Calculated properties

Within DFT (r2SCAN), Br1 F5 K6 (space group C2/m) is found to have a field gradient Vzz (Br) of -0.68 ×10²¹ V/m², a field gradient's asymmetry (Br) of 0.12, a quadrupole coupling size (Br) of 5.10 MHz and a highest NQR line (Br) of 2.56 MHz. Within r2SCAN+SOC, the strontium niobium oxide Sr5Nb4O15 (space group P-3c1) is found to have a valence spin splitting of 0.00 meV, a valence spin splitting coefficient α of 0.00 eV Å, a conduction spin splitting of 0.00 meV and a conduction spin splitting coefficient α of 0.00 eV Å.